La6RuIr2Pd in R3 by r2SCAN => ρλ along the worst axis 38.5 ×10⁻¹⁶ Ω m²